DFT results

1. hydroxylated wz-ZnO(0001) (5.6 μ-OH nm⁻²), surface Zn atom (bonded to 3 O, and to O of the adsorbate; 1.3 Å below the adsorbate-free surface's top heavy atom) beside the adsorbed product of the step O-ZnEt* + H2O2 → O-Zn(OEt)* + H2O (earlier: ZnEt2 binds at O-H and loses Et as C2H6), at a coverage of 0.92/nm²: r2SCAN ΔSCF on r2SCAN+rVV10 geometries (remark: its lab check passed, but had no case like this; the slab has an unscreened polarization field; the slab's own field lowers the top's lines by roughly 0.2 eV against the substrate's; its calibration, in a metal, may not carry over; the product may have lower forms) Zn 2p3/2 binding energy (referenced to the vacuum level of the adsorbate-free surface, calibrated to one measured line) 1024.27 eV
2. adsorbate-free Cu (111) facet, Zn atom (bonded to 2 C, and to 2 Cu of the surface) of intact adsorbed ZnEt2, at a coverage of 0.67/nm²: r2SCAN ΔSCF on r2SCAN+rVV10 geometries (remark: its lab check passed, but had no case like this; its calibration, in a metal, may not carry over; at best metastable, as a reacted form is lower) Zn 2p3/2 BE (vs. EF, one-point calibration to experiment) 1021.16 eV
3. bare Ru(0001), Zn atom (bonded to 2 C, and to 2 Ru of the surface) of intact adsorbed ZnMe2, coverage 0.99 per nm²: r2SCAN ΔSCF on r2SCAN+rVV10 geometries (remark: its lab check passed, but had no case like this; its calibration, in a metal, may not carry over; at best metastable, as a reacted form is lower) Zn 2p3/2 BE (vs. EF, one-point calibration to experiment) 1021.40 eV
4. zinc-blende ZnS(110) with mixed molecular and dissociated H2S, one per top Zn, one third as SH and H, surface Zn atom (bonded to 3 S, and to O of the adsorbate; 2.2 Å below the adsorbate-free surface's top heavy atom) beside reacted O3 (split into HO2 (with H from the slab, on S) and HOS (with SH from the slab, on Zn)), at a coverage of 0.82/nm²: HSE06 ΔSCF on r2SCAN+rVV10 geometries (remark: its lab check passed, but had no case like this; the surface is metastable, as it has a lower form; its calibration, in a metal, may not carry over; other products may be lower) Zn 2p3/2 binding energy (referenced to the vacuum level of the adsorbate-free surface, calibrated to one measured line) 1027.02 eV